Relaxed structures from a DFT study of SiHCl3 adsorbed on Si-terminated tetragonal WSi2(112) precovered with 4.0 N(CH3)2 per nm²

They can include metastable forms and reference structures, such as a clean host or a free molecule. Learned potentials proposed many of the starting structures, and made any amorphous part.

A slab (C10Cl3H31N5Si61W24), relaxed in rev-vdW-DF2 with the first 48 atoms held:
134
Lattice="12.8777 0 0 -3.2607 9.6582 0 0 0 30" pbc="T T F"
Si 3.079 3.092 6
Si 9.518 3.092 6
Si -0.154 6.311 6
Si 6.285 6.311 6
Si 3.051 9.531 6
Si 9.49 9.531 6
Si 5.51 2.3 6.67
Si 11.949 2.3 6.67
Si 2.276 5.519 6.67
Si 8.715 5.519 6.67
Si -0.957 8.739 6.67
Si 5.482 8.739 6.67
W 1.479 1.485 7.321
W 7.918 1.485 7.321
W 4.685 4.705 7.321
W 11.124 4.705 7.321
W 1.451 7.924 7.321
W 7.89 7.924 7.321
Si 3.887 0.671 7.973
Si 10.326 0.671 7.973
Si 0.654 3.89 7.973
Si 7.093 3.89 7.973
Si 3.86 7.109 7.973
Si 10.299 7.109 7.973
Si 3.085 3.098 8.643
Si 9.524 3.098 8.643
Si -0.148 6.317 8.643
Si 6.29 6.317 8.643
Si 3.057 9.537 8.643
Si 9.496 9.537 8.643
W 5.493 2.283 9.294
W 11.932 2.283 9.294
W 2.26 5.503 9.294
W 8.699 5.503 9.294
W -0.973 8.722 9.294
W 5.465 8.722 9.294
Si 1.462 1.468 9.946
Si 7.901 1.468 9.946
Si 4.668 4.688 9.946
Si 11.107 4.688 9.946
Si 1.435 7.907 9.946
Si 7.874 7.907 9.946
Si 3.893 0.676 10.616
Si 10.332 0.676 10.616
Si 0.66 3.896 10.616
Si 7.099 3.896 10.616
Si 3.866 7.115 10.616
Si 10.304 7.115 10.616
W 3.051 9.536 11.247
W 3.086 3.095 11.253
W 9.516 3.1 11.271
W -0.149 6.315 11.263
W 6.288 6.31 11.256
W 9.496 9.536 11.265
Si 5.512 2.304 11.868
Si 11.943 2.305 11.891
Si 2.283 5.513 11.881
Si 8.708 5.527 11.886
Si -0.964 8.737 11.877
Si 5.491 8.741 11.876
Si 1.46 1.46 12.769
Si 7.896 1.461 12.777
Si 4.649 4.686 12.783
Si 11.111 4.68 12.793
Si 1.426 7.899 12.761
Si 7.859 7.889 12.822
W 10.336 0.683 13.148
W 0.682 3.909 13.147
W 3.882 7.145 13.141
W 3.907 0.69 13.159
W 7.115 3.918 13.171
W 10.329 7.132 13.164
Si 3.012 9.493 13.837
Si 9.524 3.05 13.877
Si 3.024 3.06 13.864
Si -0.161 6.256 13.869
Si 6.241 6.283 13.865
Si 9.456 9.485 13.864
Si 5.547 2.33 14.333
Si -0.729 2.214 14.531
Si 8.856 5.511 14.52
Si 2.335 5.63 14.498
Si -0.814 8.7 14.502
Si 5.463 8.863 14.51
N 2.504 5.387 16.233
H 4.579 5.8 16.207
N -0.726 8.658 16.239
N 5.282 9.003 16.233
N 12.096 2.219 16.284
N 8.63 5.558 16.257
H 8.899 7.653 16.309
H 10.215 0.608 16.381
H 3.499 0.867 16.375
H 11.035 4.047 16.368
H -1.719 6.808 16.448
H 3.486 7.901 16.381
H 0.409 0.49 16.526
H 8.144 3.518 16.497
H 0.536 4.72 16.534
H 4.164 4.118 16.642
H 1.776 3.461 16.775
C 3.851 5.18 16.751
C 1.546 4.539 16.919
C 8.399 6.856 16.881
H 7.315 7.095 16.916
C 9.405 0.214 17.01
C 11.354 3.223 17.024
C 7.959 4.489 16.978
H 6.859 4.642 17.013
C -1.108 7.506 17.038
C 4.145 8.529 16.997
C 0.048 9.633 16.989
C -0.117 1.247 17.13
H 1.028 9.222 17.303
H 8.831 1.071 17.419
H -0.215 6.961 17.401
H 3.553 9.385 17.382
H 10.445 2.793 17.489
H 12.045 0.724 17.794
H 0.636 1.737 17.779
H -0.911 3.651 17.839
H 3.899 5.435 17.824
H 2.764 0.282 17.901
H 8.788 6.864 17.916
H -1.693 7.82 17.924
H 4.481 7.935 17.869
H 6.585 9.329 17.869
H 8.33 4.444 18.018
H 1.557 4.744 18.006
H 2.016 7.15 18.41
Si 1.937 7.292 19.877
Cl 1.926 9.274 20.386
Cl 0.219 6.408 20.556
Cl 3.552 6.383 20.749

A slab (C10Cl3H31N5Si61W24), relaxed in rev-vdW-DF2 with the first 48 atoms held:
134
Lattice="12.8777 0 0 -3.2607 9.6582 0 0 0 30" pbc="T T F"
Si 3.079 3.092 6
Si 9.518 3.092 6
Si -0.154 6.311 6
Si 6.285 6.311 6
Si 3.051 9.531 6
Si 9.49 9.531 6
Si 5.51 2.3 6.67
Si 11.949 2.3 6.67
Si 2.276 5.519 6.67
Si 8.715 5.519 6.67
Si -0.957 8.739 6.67
Si 5.482 8.739 6.67
W 1.479 1.485 7.321
W 7.918 1.485 7.321
W 4.685 4.705 7.321
W 11.124 4.705 7.321
W 1.451 7.924 7.321
W 7.89 7.924 7.321
Si 3.887 0.671 7.973
Si 10.326 0.671 7.973
Si 0.654 3.89 7.973
Si 7.093 3.89 7.973
Si 3.86 7.109 7.973
Si 10.299 7.109 7.973
Si 3.085 3.098 8.643
Si 9.524 3.098 8.643
Si -0.148 6.317 8.643
Si 6.29 6.317 8.643
Si 3.057 9.537 8.643
Si 9.496 9.537 8.643
W 5.493 2.283 9.294
W 11.932 2.283 9.294
W 2.26 5.503 9.294
W 8.699 5.503 9.294
W -0.973 8.722 9.294
W 5.465 8.722 9.294
Si 1.462 1.468 9.946
Si 7.901 1.468 9.946
Si 4.668 4.688 9.946
Si 11.107 4.688 9.946
Si 1.435 7.907 9.946
Si 7.874 7.907 9.946
Si 3.893 0.676 10.616
Si 10.332 0.676 10.616
Si 0.66 3.896 10.616
Si 7.099 3.896 10.616
Si 3.866 7.115 10.616
Si 10.304 7.115 10.616
W 3.05 9.536 11.247
W 3.085 3.094 11.255
W 9.516 3.1 11.272
W -0.149 6.316 11.261
W 6.288 6.31 11.255
W 9.496 9.536 11.265
Si 5.514 2.302 11.868
Si 11.943 2.304 11.89
Si 2.284 5.51 11.88
Si 8.707 5.529 11.887
Si -0.966 8.739 11.879
Si 5.492 8.742 11.877
Si 1.461 1.459 12.77
Si 7.894 1.462 12.783
Si 4.645 4.687 12.783
Si 11.11 4.679 12.786
Si 1.428 7.902 12.754
Si 7.858 7.889 12.826
W 10.336 0.684 13.149
W 0.679 3.908 13.144
W 3.882 7.145 13.137
W 3.908 0.688 13.163
W 7.113 3.918 13.169
W 10.331 7.133 13.166
Si 3.011 9.498 13.838
Si 3.014 3.066 13.875
Si 9.523 3.052 13.879
Si -0.17 6.255 13.863
Si 6.236 6.282 13.865
Si 9.456 9.488 13.864
Si 5.511 2.366 14.331
Si -0.73 2.217 14.528
Si 8.859 5.509 14.517
Si 2.279 5.688 14.485
Si -0.811 8.703 14.511
Si 5.452 8.874 14.512
N 2.424 5.485 16.22
H 4.523 5.72 16.181
N -0.704 8.634 16.245
N 5.278 8.999 16.236
N 12.115 2.226 16.283
N 8.613 5.563 16.253
H 8.779 7.67 16.282
H 10.217 0.596 16.387
H 3.786 0.68 16.358
H 11.017 4.031 16.381
H 3.489 7.883 16.382
H 0.482 0.536 16.506
H 8.178 3.511 16.51
H -1.834 6.864 16.457
H 0.397 5.052 16.556
H 3.97 4.103 16.695
C 3.746 5.192 16.753
C 8.296 6.858 16.846
H 7.201 7.045 16.835
H 1.501 3.706 16.932
H 6.832 4.604 16.922
C 9.416 0.189 17.02
C 11.357 3.211 17.032
C 7.935 4.486 16.956
C 1.383 4.81 16.97
C 4.156 8.494 17.005
C 0.129 9.545 17.007
C -0.078 1.26 17.118
C -1.273 7.584 17.07
H 3.567 9.332 17.427
H 8.853 1.036 17.461
H 10.461 2.762 17.505
H 0.984 9.012 17.469
H -0.474 7.041 17.61
H 2.804 0.354 17.824
H 12.095 0.7 17.765
H 0.649 1.764 17.788
H -0.908 3.649 17.842
H 3.814 5.503 17.811
H -1.959 8.006 17.83
H 8.642 6.899 17.895
H 4.507 7.875 17.853
H 6.61 9.282 17.858
H 8.243 4.474 18.018
H 1.41 5.128 18.03
Cl 5.745 2.182 18.456
H 2.927 2.763 18.811
Si 4.13 2.586 19.645
Cl 4.488 4.299 20.705
Cl 3.84 1.028 20.939

A slab (C10Cl3H31N5Si61W24), relaxed in rev-vdW-DF2 with the first 48 atoms held:
134
Lattice="12.8777 0 0 -3.2607 9.6582 0 0 0 30" pbc="T T F"
Si 3.079 3.092 6
Si 9.518 3.092 6
Si -0.154 6.311 6
Si 6.285 6.311 6
Si 3.051 9.531 6
Si 9.49 9.531 6
Si 5.51 2.3 6.67
Si 11.949 2.3 6.67
Si 2.276 5.519 6.67
Si 8.715 5.519 6.67
Si -0.957 8.739 6.67
Si 5.482 8.739 6.67
W 1.479 1.485 7.321
W 7.918 1.485 7.321
W 4.685 4.705 7.321
W 11.124 4.705 7.321
W 1.451 7.924 7.321
W 7.89 7.924 7.321
Si 3.887 0.671 7.973
Si 10.326 0.671 7.973
Si 0.654 3.89 7.973
Si 7.093 3.89 7.973
Si 3.86 7.109 7.973
Si 10.299 7.109 7.973
Si 3.085 3.098 8.643
Si 9.524 3.098 8.643
Si -0.148 6.317 8.643
Si 6.29 6.317 8.643
Si 3.057 9.537 8.643
Si 9.496 9.537 8.643
W 5.493 2.283 9.294
W 11.932 2.283 9.294
W 2.26 5.503 9.294
W 8.699 5.503 9.294
W -0.973 8.722 9.294
W 5.465 8.722 9.294
Si 1.462 1.468 9.946
Si 7.901 1.468 9.946
Si 4.668 4.688 9.946
Si 11.107 4.688 9.946
Si 1.435 7.907 9.946
Si 7.874 7.907 9.946
Si 3.893 0.676 10.616
Si 10.332 0.676 10.616
Si 0.66 3.896 10.616
Si 7.099 3.896 10.616
Si 3.866 7.115 10.616
Si 10.304 7.115 10.616
W 9.489 9.536 11.248
W 3.077 3.1 11.272
W 9.524 3.094 11.255
W -0.151 6.31 11.256
W 6.29 6.317 11.262
W 3.057 9.536 11.265
Si 5.504 2.304 11.889
Si 11.953 2.301 11.867
Si 2.269 5.529 11.886
Si 8.723 5.51 11.88
Si -0.948 8.742 11.877
Si 5.473 8.739 11.879
Si 1.455 1.462 12.783
Si 7.899 1.458 12.771
Si 4.672 4.68 12.785
Si 11.085 4.687 12.781
Si 1.418 7.888 12.826
Si 7.867 7.902 12.755
W 3.897 0.685 13.148
W 7.117 3.907 13.143
W 10.322 7.144 13.14
W 10.347 0.688 13.162
W 0.675 3.918 13.169
W 3.892 7.134 13.166
Si 9.45 9.496 13.842
Si 3.084 3.052 13.878
Si 9.452 3.066 13.873
Si -0.202 6.281 13.866
Si 6.269 6.257 13.864
Si 3.016 9.489 13.864
Si 11.95 2.366 14.328
Si 5.703 2.223 14.528
Si 2.421 5.51 14.514
Si 8.716 5.683 14.487
Si 5.621 8.71 14.512
Si -0.976 8.868 14.511
N 8.849 5.471 16.221
H 10.958 5.599 16.169
N 5.722 8.654 16.246
N -1.136 8.986 16.235
H 10.204 0.706 16.348
N 5.67 2.233 16.282
N 2.178 5.565 16.253
H 2.331 7.673 16.28
H 3.768 0.627 16.38
H 4.563 4.034 16.382
H 9.998 7.804 16.389
H 6.921 0.548 16.504
H 1.747 3.511 16.506
H 6.809 5.097 16.548
H 4.595 6.883 16.465
H 10.321 4.029 16.741
C 10.156 5.13 16.759
C 1.853 6.858 16.843
H 0.756 7.038 16.829
H 0.398 4.601 16.914
C 2.996 0.179 17.021
C 4.908 3.214 17.032
H 7.88 3.735 16.971
C 1.503 4.486 16.952
C 7.785 4.84 16.978
C -2.204 8.398 17.02
C 6.558 9.569 17.002
C 6.364 1.274 17.117
C 5.151 7.609 17.076
H 2.42 0.995 17.502
H 4.014 2.761 17.505
H 7.421 9.039 17.452
H -2.8 9.185 17.519
H 5.948 7.072 17.624
H 9.246 0.381 17.825
H 5.665 0.714 17.77
H 7.096 1.782 17.778
H 5.519 3.655 17.842
H 10.241 5.473 17.806
H -1.796 7.742 17.813
H 4.46 8.036 17.828
H 0.23 9.262 17.829
H 2.196 6.902 17.893
H 1.811 4.472 18.015
H 7.81 5.183 18.029
Cl -0.585 2.028 18.258
H -0.996 4.592 19.542
Si 11.592 3.168 19.803
Cl 9.572 2.896 19.979
Cl -0.367 2.593 21.537

A slab (C10Cl3H31N5Si61W24), relaxed in rev-vdW-DF2 with the first 48 atoms held:
134
Lattice="12.8777 0 0 -3.2607 9.6582 0 0 0 30" pbc="T T F"
Si 3.079 3.092 6
Si 9.518 3.092 6
Si -0.154 6.311 6
Si 6.285 6.311 6
Si 3.051 9.531 6
Si 9.49 9.531 6
Si 5.51 2.3 6.67
Si 11.949 2.3 6.67
Si 2.276 5.519 6.67
Si 8.715 5.519 6.67
Si -0.957 8.739 6.67
Si 5.482 8.739 6.67
W 1.479 1.485 7.321
W 7.918 1.485 7.321
W 4.685 4.705 7.321
W 11.124 4.705 7.321
W 1.451 7.924 7.321
W 7.89 7.924 7.321
Si 3.887 0.671 7.973
Si 10.326 0.671 7.973
Si 0.654 3.89 7.973
Si 7.093 3.89 7.973
Si 3.86 7.109 7.973
Si 10.299 7.109 7.973
Si 3.085 3.098 8.643
Si 9.524 3.098 8.643
Si -0.148 6.317 8.643
Si 6.29 6.317 8.643
Si 3.057 9.537 8.643
Si 9.496 9.537 8.643
W 5.493 2.283 9.294
W 11.932 2.283 9.294
W 2.26 5.503 9.294
W 8.699 5.503 9.294
W -0.973 8.722 9.294
W 5.465 8.722 9.294
Si 1.462 1.468 9.946
Si 7.901 1.468 9.946
Si 4.668 4.688 9.946
Si 11.107 4.688 9.946
Si 1.435 7.907 9.946
Si 7.874 7.907 9.946
Si 3.893 0.676 10.616
Si 10.332 0.676 10.616
Si 0.66 3.896 10.616
Si 7.099 3.896 10.616
Si 3.866 7.115 10.616
Si 10.304 7.115 10.616
W 9.489 9.536 11.248
W 3.077 3.1 11.272
W 9.524 3.094 11.255
W -0.151 6.31 11.256
W 6.29 6.317 11.262
W 3.057 9.536 11.265
Si 5.504 2.304 11.889
Si 11.953 2.302 11.867
Si 2.269 5.529 11.886
Si 8.723 5.51 11.88
Si -0.948 8.741 11.876
Si 5.474 8.739 11.879
Si 1.455 1.462 12.782
Si 7.899 1.458 12.771
Si 4.671 4.68 12.786
Si 11.084 4.687 12.782
Si 1.418 7.889 12.826
Si 7.867 7.902 12.755
W 3.897 0.685 13.148
W 7.117 3.907 13.143
W 10.322 7.144 13.14
W 10.347 0.688 13.162
W 0.675 3.918 13.169
W 3.892 7.134 13.166
Si 9.45 9.496 13.841
Si 3.084 3.053 13.878
Si 9.452 3.066 13.874
Si -0.202 6.281 13.866
Si 6.269 6.257 13.863
Si 3.016 9.489 13.864
Si 11.952 2.364 14.328
Si 5.702 2.223 14.528
Si 2.419 5.512 14.515
Si 8.717 5.682 14.486
Si 5.622 8.71 14.511
Si -0.978 8.87 14.511
N 8.852 5.472 16.221
H 10.959 5.626 16.172
N 5.722 8.653 16.245
N -1.141 8.989 16.235
N 5.667 2.233 16.282
N 2.176 5.568 16.253
H 2.341 7.676 16.28
H 3.772 0.619 16.382
H 10.189 0.715 16.35
H 4.562 4.034 16.382
H 9.983 7.822 16.388
H 6.917 0.547 16.504
H 1.735 3.517 16.507
H 6.816 5.072 16.544
H 4.606 6.875 16.464
H 10.34 4.048 16.741
C 10.162 5.146 16.76
C 1.858 6.863 16.843
H 0.762 7.049 16.829
H 0.391 4.614 16.915
C 2.993 0.181 17.02
C 4.906 3.215 17.032
H 7.903 3.722 16.965
C 1.495 4.493 16.953
C 7.794 4.827 16.975
C -2.222 8.42 17.017
C 6.551 9.574 17.003
C 6.361 1.273 17.117
C 5.162 7.601 17.074
H 7.42 9.049 17.449
H 2.42 1.004 17.493
H 4.012 2.762 17.505
H -2.816 9.219 17.5
H 5.966 7.065 17.614
H 9.237 0.378 17.828
H 5.661 0.713 17.77
H 7.092 1.78 17.778
H 5.518 3.655 17.842
H 10.241 5.489 17.808
H -1.826 7.771 17.823
H 4.474 8.021 17.833
H 0.217 9.265 17.836
H 2.202 6.906 17.893
H 1.803 4.477 18.016
H 7.814 5.167 18.027
Cl -0.614 2.055 18.277
H -1.058 4.59 19.603
Si 11.529 3.161 19.831
Cl 9.507 2.88 19.963
Cl -0.462 2.553 21.57

A slab (C10Cl3H31N5Si61W24), relaxed in rev-vdW-DF2 with the first 48 atoms held:
134
Lattice="12.8777 0 0 -3.2607 9.6582 0 0 0 30" pbc="T T F"
Si 3.079 3.092 6
Si 9.518 3.092 6
Si -0.154 6.311 6
Si 6.285 6.311 6
Si 3.051 9.531 6
Si 9.49 9.531 6
Si 5.51 2.3 6.67
Si 11.949 2.3 6.67
Si 2.276 5.519 6.67
Si 8.715 5.519 6.67
Si -0.957 8.739 6.67
Si 5.482 8.739 6.67
W 1.479 1.485 7.321
W 7.918 1.485 7.321
W 4.685 4.705 7.321
W 11.124 4.705 7.321
W 1.451 7.924 7.321
W 7.89 7.924 7.321
Si 3.887 0.671 7.973
Si 10.326 0.671 7.973
Si 0.654 3.89 7.973
Si 7.093 3.89 7.973
Si 3.86 7.109 7.973
Si 10.299 7.109 7.973
Si 3.085 3.098 8.643
Si 9.524 3.098 8.643
Si -0.148 6.317 8.643
Si 6.29 6.317 8.643
Si 3.057 9.537 8.643
Si 9.496 9.537 8.643
W 5.493 2.283 9.294
W 11.932 2.283 9.294
W 2.26 5.503 9.294
W 8.699 5.503 9.294
W -0.973 8.722 9.294
W 5.465 8.722 9.294
Si 1.462 1.468 9.946
Si 7.901 1.468 9.946
Si 4.668 4.688 9.946
Si 11.107 4.688 9.946
Si 1.435 7.907 9.946
Si 7.874 7.907 9.946
Si 3.893 0.676 10.616
Si 10.332 0.676 10.616
Si 0.66 3.896 10.616
Si 7.099 3.896 10.616
Si 3.866 7.115 10.616
Si 10.304 7.115 10.616
W 3.05 9.537 11.246
W 3.085 3.095 11.256
W 9.517 3.1 11.272
W -0.15 6.316 11.26
W 6.289 6.31 11.256
W 9.496 9.536 11.265
Si 5.514 2.302 11.871
Si 11.944 2.303 11.891
Si 2.285 5.51 11.88
Si 8.706 5.529 11.887
Si -0.966 8.74 11.879
Si 5.493 8.742 11.877
Si 1.462 1.459 12.771
Si 7.894 1.464 12.781
Si 4.646 4.687 12.784
Si 11.112 4.679 12.781
Si 1.427 7.9 12.757
Si 7.858 7.889 12.828
W 0.68 3.909 13.146
W 3.882 7.146 13.135
W 3.909 0.689 13.164
W 10.337 0.683 13.15
W 7.113 3.917 13.168
W 10.331 7.133 13.166
Si 3.01 9.502 13.831
Si 9.525 3.049 13.876
Si 3.014 3.068 13.878
Si -0.171 6.254 13.861
Si 6.235 6.282 13.866
Si 9.457 9.484 13.864
Si 5.505 2.374 14.34
Si -0.721 2.21 14.532
Si 8.877 5.489 14.513
Si 2.285 5.691 14.488
Si -0.801 8.697 14.512
Si 5.435 8.885 14.514
N 2.423 5.509 16.223
N 8.63 5.518 16.249
H 4.498 5.91 16.23
N -0.694 8.62 16.245
N 5.249 9.017 16.239
N 12.125 2.211 16.284
H 8.752 7.626 16.308
H 10.265 0.502 16.404
H 3.783 0.674 16.372
H 11.019 4.011 16.394
H -1.827 6.85 16.442
H 3.379 8.037 16.376
H 0.482 0.512 16.501
H 8.258 3.451 16.475
H 0.426 4.943 16.526
H 4.057 4.261 16.755
C 3.75 5.33 16.791
C 7.995 4.41 16.943
H 6.887 4.499 16.926
C 8.289 6.796 16.863
H 7.19 6.961 16.86
C 9.423 0.166 17.025
C 11.375 3.195 17.041
H 1.614 3.687 16.964
C 1.416 4.779 16.968
C 4.051 8.662 16.979
C 0.129 9.533 17.018
C -0.062 1.245 17.116
C -1.262 7.561 17.061
H 3.5 9.575 17.285
H 8.909 1.062 17.427
H 10.489 2.741 17.529
H 0.984 9 17.479
H -0.461 7.009 17.59
H 2.799 0.335 17.832
H 12.114 0.695 17.775
H 0.679 1.747 17.77
H 5.312 2.511 17.843
H -0.881 3.639 17.842
H 3.766 5.656 17.847
H -1.943 7.977 17.828
H 8.638 6.829 17.911
H 4.309 8.107 17.901
H 6.554 9.252 17.889
H 8.32 4.39 17.999
H 1.398 5.12 18.02
Si 5.117 2.604 19.306
Cl 3.12 2.606 19.755
Cl 5.939 4.338 20.016
Cl 6.019 1.004 20.208
